{"compound": "Ir4As4TeSe3", "space_group": "R3", "method": "DD-RSH-CAM", "calculated band gap [eV]": 1.65}
{"compound": "YNi2Al", "space_group": "P6_3/mmc", "method": "HSE06 hybrid DFT", "DOS within ~0.2 eV of E_F [states/eV per atom]": 0.475}
{"compound": "antiperovskite Ca3SnO", "space_group": "Pm-3m", "system": "+1.5% biaxial strain in the (110) plane", "method": "DFT (PBEsol)", "remark": "without LO-TO splitting", "top zone-centre optical mode [cm^-1]": 291}
{"compound": "B3PAsSb", "space_group": "P3m1", "method": "vdW-DF-cx", "electron band mass [m_e]": 0.31}
{"compound": "Ba2N2H", "space_group": "C2/c", "system": "-2% biaxial strain in the (001) plane", "method": "DFT (PBEsol)", "min. optical phonon freq. at Γ (imag. as negative) [cm^-1]": 70.51}
{"compound": "KGaSnS4", "space_group": "I-4", "system": "-0.75% isotropic strain within the (001) plane", "method": "DFT (PBEsol)", "remark": "without LO-TO splitting", "top zone-centre optical mode [cm^-1]": 362}
{"compound": "KNaTeBr6", "space_group": "P312", "system": "+1% uniaxial strain along [11-20]", "method": "DFT (PBEsol)", "calculated band gap [eV]": 2.62}
{"compound": "CaAu2In", "space_group": "P4/mmm", "method": "DFT (PBEsol)", "⟨ρλ⟩ (orientational average) [10⁻¹⁶ Ω m²]": 10.32, "basal-plane ρλ [10⁻¹⁶ Ω m²]": 11.74, "product of resistivity and electron mean free path along the c direction [10⁻¹⁶ Ω m²]": 8.308, "Poisson's ratio (Hill)": 0.357, "longitudinal wave velocity of the polycrystalline aggregate [km/s]": 3.127, "transverse sound velocity v_t of the polycrystalline aggregate [km/s]": 1.476}